Computed values

compound, symmetry, system, functional, remark, result
ScBiFe₂O₆, R3, -, DFT-PBE, doubtful, hole mass (harmonic mean over directions) 1.760 m_e
WVO₄, P2₁/c, -, DFT-PBE, -, shortest distance from W to its first shell of neighbours 1.950 Å; longest distance from W to its first shell of neighbours 1.985 Å
InBPAs, P-4m2, -, PET-MAD-S 1.6 (machine-learned potential), -, shear modulus (Hill average) 47.75 GPa; Young's modulus (Hill average) 122.2 GPa; elastic constant C11 142.5 GPa; elastic constant C12 55.75 GPa; elastic constant C13 67.11 GPa; elastic constant C33 174.9 GPa
Ti2Ag, I4/mmm, -1% biaxial strain in the (001) plane, DFT-r2SCAN, -, computed band gap 0.00 eV